Calculated properties

crystal, space group, case, theory, result
hexagonal GeNi₂Sn, "P6̄m2, #187", Mössbauer hyperfine parameters of 119Sn, DFT (r2SCAN), "δ_IS (Sn, rel. to CaSnO₃ or SnO₂) 1.85 mm/s; Mössbauer quadrupole splitting of tin -0.70 mm/s; Sn-site V_zz 8.50 ×10²¹ V/m²; (V_xx − V_yy)/V_zz at the Sn site 0.00"
rhombohedral In₆Sn, "R3̄, #148", Mössbauer hyperfine parameters of 119Sn, DFT (r2SCAN), "δ_IS (Sn, rel. to CaSnO₃ or SnO₂) 2.61 mm/s; Mössbauer quadrupole splitting of tin 0.42 mm/s; Sn-site V_zz -5.10 ×10²¹ V/m²; (V_xx − V_yy)/V_zz at the Sn site 0.00"
tetragonal Pt₆SnTl, "P4/mmm, #123", Mössbauer hyperfine parameters of 119Sn, DFT (r2SCAN), "δ_IS (Sn, rel. to CaSnO₃ or SnO₂) 1.40 mm/s; Mössbauer quadrupole splitting of tin 0.14 mm/s; Sn-site V_zz -1.65 ×10²¹ V/m²; (V_xx − V_yy)/V_zz at the Sn site 0.00"
Ag2SnSe2S, Cmc21, 119Sn Mössbauer spectrum, r2SCAN+rVV10, "δ_IS (Sn, rel. to CaSnO₃ or SnO₂) 1.68 mm/s; Mössbauer quadrupole splitting of tin 1.25 mm/s; Sn-site V_zz -14.4 ×10²¹ V/m²; (V_xx − V_yy)/V_zz at the Sn site 0.54"
SnB5O7F3, Cmc21, 119Sn Mössbauer spectrum, DFT (r2SCAN), "δ_IS (Sn, rel. to CaSnO₃ or SnO₂) 4.69 mm/s; Mössbauer quadrupole splitting of tin -0.50 mm/s; Sn-site V_zz 5.76 ×10²¹ V/m²; (V_xx − V_yy)/V_zz at the Sn site 0.49"
orthorhombic AuSn, "Pnma, #62", Mössbauer hyperfine parameters of 119Sn, DFT (r2SCAN), "δ_IS (Sn, rel. to CaSnO₃ or SnO₂) 2.45 mm/s; Mössbauer quadrupole splitting of tin 0.59 mm/s; Sn-site V_zz -6.45 ×10²¹ V/m²; (V_xx − V_yy)/V_zz at the Sn site 0.78"
orthorhombic Ga₅Sn, "Cmmm, #65", Mössbauer hyperfine parameters of 119Sn, DFT (r2SCAN), "δ_IS (Sn, rel. to CaSnO₃ or SnO₂) 2.64 mm/s; Mössbauer quadrupole splitting of tin -0.25 mm/s; Sn-site V_zz 2.87 ×10²¹ V/m²; (V_xx − V_yy)/V_zz at the Sn site 0.64"
monoclinic AuIn₃Sn, "C2/m, #12", Mössbauer hyperfine parameters of 119Sn, DFT (r2SCAN), "δ_IS (Sn, rel. to CaSnO₃ or SnO₂) 2.65 mm/s; Mössbauer quadrupole splitting of tin 0.51 mm/s; Sn-site V_zz -6.00 ×10²¹ V/m²; (V_xx − V_yy)/V_zz at the Sn site 0.44"
orthorhombic AgAu₃Sn, "Cmcm, #63", Mössbauer hyperfine parameters of 119Sn, DFT (r2SCAN), "δ_IS (Sn, rel. to CaSnO₃ or SnO₂) 2.35 mm/s; Mössbauer quadrupole splitting of tin 0.55 mm/s; Sn-site V_zz -6.62 ×10²¹ V/m²; (V_xx − V_yy)/V_zz at the Sn site 0.06"
tetragonal Au₂Mg₅PdSn₂, "P4/mbm, #127", Mössbauer hyperfine parameters of 119Sn, DFT (r2SCAN), "δ_IS (Sn, rel. to CaSnO₃ or SnO₂) 2.45 mm/s"
cubic CuSnZn, "F4̄3m, #216", Mössbauer hyperfine parameters of 119Sn, DFT (r2SCAN), "δ_IS (Sn, rel. to CaSnO₃ or SnO₂) 1.91 mm/s; Mössbauer quadrupole splitting of tin 0.00 mm/s"
orthorhombic SnTe₃, "Cmcm, #63", Mössbauer hyperfine parameters of 119Sn, r2SCAN+rVV10, "δ_IS (Sn, rel. to CaSnO₃ or SnO₂) 3.12 mm/s; Mössbauer quadrupole splitting of tin 0.21 mm/s; Sn-site V_zz -2.57 ×10²¹ V/m²; (V_xx − V_yy)/V_zz at the Sn site 0.01"
Mg8PdSn2, Immm, 119Sn Mössbauer spectrum, DFT (r2SCAN), "δ_IS (Sn, rel. to CaSnO₃ or SnO₂) 1.99 mm/s; Mössbauer quadrupole splitting of tin -0.16 mm/s; Sn-site V_zz 1.75 ×10²¹ V/m²; (V_xx − V_yy)/V_zz at the Sn site 0.88"
cubic Cl₁₂Mn₃Rb₄Sn, "Im3̄m, #229", Mössbauer hyperfine parameters of 119Sn, r2SCAN+rVV10, "δ_IS (Sn, rel. to CaSnO₃ or SnO₂) 4.35 mm/s; Mössbauer quadrupole splitting of tin 0.00 mm/s"
orthorhombic CrSe₄Sn₂, "Pbam, #55", Mössbauer hyperfine parameters of 119Sn, DFT (r2SCAN), "δ_IS (Sn, rel. to CaSnO₃ or SnO₂) 3.11 mm/s; Mössbauer quadrupole splitting of tin 0.56 mm/s; Sn-site V_zz -6.71 ×10²¹ V/m²; (V_xx − V_yy)/V_zz at the Sn site 0.17"
triclinic CoO₈S₂Sn, "P1̄, #2", Mössbauer hyperfine parameters of 119Sn, DFT (r2SCAN), "δ_IS (Sn, rel. to CaSnO₃ or SnO₂) 4.67 mm/s; Mössbauer quadrupole splitting of tin 0.62 mm/s; Sn-site V_zz -7.51 ×10²¹ V/m²; (V_xx − V_yy)/V_zz at the Sn site 0.08"
orthorhombic Ag₃Mg₂Sn₂, "Immm, #71", Mössbauer hyperfine parameters of 119Sn, DFT (r2SCAN), "δ_IS (Sn, rel. to CaSnO₃ or SnO₂) 2.19 mm/s; Mössbauer quadrupole splitting of tin -0.76 mm/s; Sn-site V_zz 8.99 ×10²¹ V/m²; (V_xx − V_yy)/V_zz at the Sn site 0.37"
LaYPt4Sn2, P-6m2, 119Sn Mössbauer spectrum, DFT (r2SCAN), "δ_IS (Sn, rel. to CaSnO₃ or SnO₂) 1.54 mm/s; Mössbauer quadrupole splitting of tin -1.18 mm/s; Sn-site V_zz 14.3 ×10²¹ V/m²; (V_xx − V_yy)/V_zz at the Sn site 0.00"
cubic Bi₂CdSn, "Fm3̄m, #225", Mössbauer hyperfine parameters of 119Sn, r2SCAN+rVV10, "δ_IS (Sn, rel. to CaSnO₃ or SnO₂) 3.10 mm/s; Mössbauer quadrupole splitting of tin 0.00 mm/s"
rhombohedral Ce₃Cs₃S₈Sn, "R3̄m, #166", Mössbauer hyperfine parameters of 119Sn, r2SCAN+rVV10, "δ_IS (Sn, rel. to CaSnO₃ or SnO₂) 1.94 mm/s; Mössbauer quadrupole splitting of tin 0.02 mm/s"
orthorhombic GeK₄Mg₂Sn, "Amm2, #38", Mössbauer hyperfine parameters of 119Sn, DFT (r2SCAN), "δ_IS (Sn, rel. to CaSnO₃ or SnO₂) 2.06 mm/s; Mössbauer quadrupole splitting of tin -0.29 mm/s; Sn-site V_zz 3.44 ×10²¹ V/m²; (V_xx − V_yy)/V_zz at the Sn site 0.24"
tetragonal Ge₄Pd₃SnSr₂, "P4̄m2, #115", Mössbauer hyperfine parameters of 119Sn, DFT (r2SCAN), "δ_IS (Sn, rel. to CaSnO₃ or SnO₂) 1.91 mm/s; Mössbauer quadrupole splitting of tin 0.82 mm/s; Sn-site V_zz -9.84 ×10²¹ V/m²; (V_xx − V_yy)/V_zz at the Sn site 0.00"
trigonal Cl₆CrRbSn, "P312, #149", Mössbauer hyperfine parameters of 119Sn, r2SCAN+rVV10, "δ_IS (Sn, rel. to CaSnO₃ or SnO₂) 4.36 mm/s; Mössbauer quadrupole splitting of tin -0.31 mm/s; Sn-site V_zz 3.79 ×10²¹ V/m²; (V_xx − V_yy)/V_zz at the Sn site 0.02"
Y3AgAl3Sn2, P-62m, 119Sn Mössbauer spectrum, DFT (r2SCAN), "δ_IS (Sn, rel. to CaSnO₃ or SnO₂) 1.80 mm/s; Mössbauer quadrupole splitting of tin 1.21 mm/s; Sn-site V_zz -14.6 ×10²¹ V/m²; (V_xx − V_yy)/V_zz at the Sn site 0.00"
cubic Cl₈Sn₃Sr, "Pm3̄m, #221", Mössbauer hyperfine parameters of 119Sn, r2SCAN+rVV10, "δ_IS (Sn, rel. to CaSnO₃ or SnO₂) 4.42 mm/s; Mössbauer quadrupole splitting of tin 0.01 mm/s; Sn-site V_zz -0.173 ×10²¹ V/m²; (V_xx − V_yy)/V_zz at the Sn site 0.00"
hexagonal PtSc₆Sn₂, "P6̄2m, #189", Mössbauer hyperfine parameters of 119Sn, DFT (r2SCAN), "δ_IS (Sn, rel. to CaSnO₃ or SnO₂) 1.78 mm/s; Mössbauer quadrupole splitting of tin -0.97 mm/s; Sn-site V_zz 11.7 ×10²¹ V/m²; (V_xx − V_yy)/V_zz at the Sn site 0.00"
hexagonal Sn₃Ti₅Zr, "P6₃/mcm, #193", Mössbauer hyperfine parameters of 119Sn, DFT (r2SCAN), "δ_IS (Sn, rel. to CaSnO₃ or SnO₂) 1.60 mm/s"
SrAl2Sn2, I4/mmm, 119Sn Mössbauer spectrum, DFT (r2SCAN), "δ_IS (Sn, rel. to CaSnO₃ or SnO₂) 2.10 mm/s; Mössbauer quadrupole splitting of tin -0.51 mm/s; Sn-site V_zz 6.13 ×10²¹ V/m²; (V_xx − V_yy)/V_zz at the Sn site 0.00"
Zr4SnTe5, C2/m, 119Sn Mössbauer spectrum, r2SCAN+rVV10, "δ_IS (Sn, rel. to CaSnO₃ or SnO₂) 1.88 mm/s; Mössbauer quadrupole splitting of tin 0.12 mm/s; Sn-site V_zz -1.49 ×10²¹ V/m²; (V_xx − V_yy)/V_zz at the Sn site 0.15"
monoclinic Ca₂In₇Sn₂, "C2/m, #12", Mössbauer hyperfine parameters of 119Sn, DFT (r2SCAN), "δ_IS (Sn, rel. to CaSnO₃ or SnO₂) 2.37 mm/s; Mössbauer quadrupole splitting of tin -1.54 mm/s; Sn-site V_zz 17.7 ×10²¹ V/m²; (V_xx − V_yy)/V_zz at the Sn site 0.55"
orthorhombic HgS₄SnSr, "Ama2, #40", Mössbauer hyperfine parameters of 119Sn, r2SCAN+rVV10, "δ_IS (Sn, rel. to CaSnO₃ or SnO₂) 1.36 mm/s; Mössbauer quadrupole splitting of tin 0.71 mm/s; Sn-site V_zz -8.13 ×10²¹ V/m²; (V_xx − V_yy)/V_zz at the Sn site 0.54"
Cs4SrSn3Te9, R3, 119Sn Mössbauer spectrum, r2SCAN+rVV10, "δ_IS (Sn, rel. to CaSnO₃ or SnO₂) 1.83 mm/s; Mössbauer quadrupole splitting of tin -0.76 mm/s; Sn-site V_zz 8.19 ×10²¹ V/m²; (V_xx − V_yy)/V_zz at the Sn site 0.84"